Simulation summary

Crystal & Symmetry & Case & Method & Remark & Result \\
\hline
ZB AsGa & - & vacancy–In complex (V(As)–In(Ga)) & HSE06 & shallow levels aren't counted & highest stable charge 1 e; lowest stable charge -2 e \\
YAuAl & Pnma & (001) surface, ending in Al over Au & r2SCAN & - & tensile surface stress averaged over directions 1.5 N/m \\
α-La2O9W2 & - & W vacancy (V(W)), 2i position, fractional coordinates 0.22, 0.94, 0.27 & r2SCAN with HSE06 band edges & - & unpaired electrons (charge +1) 1; unpaired electrons (charge -1) 1; unpaired electrons (charge -2) 2; unpaired electrons (charge -3) 1; unpaired electrons (charge -4) 0.00; unpaired electrons (charge -6) 0.00 \\
BCa2Rh & R3m & - & r2SCAN+rVV10 & - & exfoliation energy 84.3 meV/Å²; exfoliation energy 246 meV/atom; layer states at Fermi level 0.54 per eV per atom; layer work function 3.60 eV; layer thickness between outermost nuclei 3.93 Å \\
Ruddlesden-Popper Al2La2O7Sr & I4/mmm & (0 0 1) surface plane, outermost layer O, subsurface La, from the bulk band edges & r2SCAN & - & ionization energy 4.2 eV \\
Ba3S7Ti2 & I4/mmm & (1 0 1) surface plane, outermost layer a half-occupied layer of S, subsurface TiS, S and Ba, from the bulk band edges & r2SCAN & - & ionization energy 5.4 eV \\
dolomite-type B2MgO6Sn & - & Li-for-Mg substitution (Li(Mg)) & r2SCAN with HSE06 band edges & further charges may be stable & emission width at 300 K (electron capture at charge 0) 0.82 eV \\
alpha-quartz GeO2 & P3121 & F on O's site next to Hf on Ge's site & r2SCAN & - & binding energy (positive if they attract) (F_O(+1) + Hf_Ge(0) → F_O–Hf_Ge(+1)) 0.48 eV \\